First-principles data

Ca5V3O13 (calcium vanadium oxide) (P63/m)
functional: r2SCAN meta-GGA
Ca RMS displacement per axis at 0 K: 0.051 Å
V RMS displacement per axis at 0 K: 0.040 Å
O RMS displacement per axis at 0 K: 0.066 Å

Cu2CdSnTeSe3 (Cm)
functional: r2SCAN+rVV10
Cu RMS displacement per axis at 0 K: 0.055 Å
Cd RMS displacement per axis at 0 K: 0.047 Å
Sn RMS displacement per axis at 0 K: 0.040 Å
Te RMS displacement per axis at 0 K: 0.040 Å
Se RMS displacement per axis at 0 K: 0.044 Å

LiIn(CN2)2 (Pbcn)
functional: r2SCAN meta-GGA
Li RMS displacement per axis at 0 K: 0.104 Å
In RMS displacement per axis at 0 K: 0.037 Å
C RMS displacement per axis at 0 K: 0.059 Å
N RMS displacement per axis at 0 K: 0.065 Å

zinc-blende aluminum arsenide (F-43m)
functional: r2SCAN meta-GGA
Al RMS displacement per axis at 0 K: 0.051 Å
As RMS displacement per axis at 0 K: 0.041 Å

Mg14ZnMnO16 (Pmmm)
functional: r2SCAN+U
Mg RMS displacement per axis at 0 K: 0.047 Å
Zn RMS displacement per axis at 0 K: 0.039 Å
Mn RMS displacement per axis at 0 K: 0.039 Å
O RMS displacement per axis at 0 K: 0.051 Å

AuAlTe (gold aluminum telluride) (C2/m)
functional: r2SCAN+rVV10
Au RMS displacement per axis at 0 K: 0.037 Å
Al RMS displacement per axis at 0 K: 0.053 Å
Te RMS displacement per axis at 0 K: 0.040 Å

ordered Hf0.75Zr0.25O2 (P-1)
functional: r2SCAN meta-GGA
Hf RMS displacement per axis at 0 K: 0.026 Å
Zr RMS displacement per axis at 0 K: 0.031 Å
O RMS displacement per axis at 0 K: 0.052 Å

SrP8N14 (Cmcm)
functional: r2SCAN meta-GGA
Sr RMS displacement per axis at 0 K: 0.043 Å
P RMS displacement per axis at 0 K: 0.037 Å
N RMS displacement per axis at 0 K: 0.052 Å

NiAs-type scandium monotelluride
functional: r2SCAN+rVV10
Sc RMS displacement per axis at 0 K: 0.050 Å
Te RMS displacement per axis at 0 K: 0.037 Å

CrAsTe (Pca21)
functional: r2SCAN meta-GGA
Cr RMS displacement per axis at 0 K: 0.042 Å
As RMS displacement per axis at 0 K: 0.040 Å
Te RMS displacement per axis at 0 K: 0.035 Å

KSbCl6 (C2/c)
functional: r2SCAN+rVV10
K RMS displacement per axis at 0 K: 0.071 Å
Sb RMS displacement per axis at 0 K: 0.045 Å
Cl RMS displacement per axis at 0 K: 0.070 Å

Y2TeSe2 (Immm)
functional: r2SCAN+rVV10
Y RMS displacement per axis at 0 K: 0.041 Å
Te RMS displacement per axis at 0 K: 0.049 Å
Se RMS displacement per axis at 0 K: 0.043 Å

SrPdTeO6 (P312)
functional: r2SCAN meta-GGA
Sr RMS displacement per axis at 0 K: 0.041 Å
Pd RMS displacement per axis at 0 K: 0.030 Å
Te RMS displacement per axis at 0 K: 0.030 Å
O RMS displacement per axis at 0 K: 0.056 Å

C12H4F6 (C2/c)
functional: r2SCAN+rVV10
C RMS displacement per axis at 0 K: 0.063 Å
H RMS displacement per axis at 0 K: 0.138 Å
F RMS displacement per axis at 0 K: 0.075 Å

Ca2BrClF2 (P4mm)
functional: r2SCAN+rVV10
Ca RMS displacement per axis at 0 K: 0.051 Å
Br RMS displacement per axis at 0 K: 0.046 Å
Cl RMS displacement per axis at 0 K: 0.057 Å
F RMS displacement per axis at 0 K: 0.060 Å

LaCuMgS3 (lanthanum copper magnesium sulfide) (P21/m)
functional: r2SCAN meta-GGA
La RMS displacement per axis at 0 K: 0.036 Å
Cu RMS displacement per axis at 0 K: 0.051 Å
Mg RMS displacement per axis at 0 K: 0.060 Å
S RMS displacement per axis at 0 K: 0.052 Å